r²SCAN run on hexagonal ZrNi2Zn3 in P6/mmm, #191 finished: K_0 = 148 GPa
r²SCAN run on hexagonal Gd6FeBi2 in P-62m, #189 finished: K_0 = 56 GPa
r²SCAN run on orthorhombic Ce2In3Ge3 in Pmmm, #47 finished: K_0 = 65 GPa
r2SCAN+rVV10 run on La3Au3Bi4 in I-43d finished: K_0 = 74 GPa
r²SCAN run on trigonal RbLiCrO4 in P31c, #159 finished: K_0 = 33 GPa
r2SCAN+rVV10 run on triclinic InSiS3 in P1, #1 finished: K_0 = 28 GPa
r²SCAN run on Ba2TeF2 in I4/mmm finished: K_0 = 42 GPa
r²SCAN run on cubic Ge3Sb4O12 in I-43d, #220 finished: K_0 = 36 GPa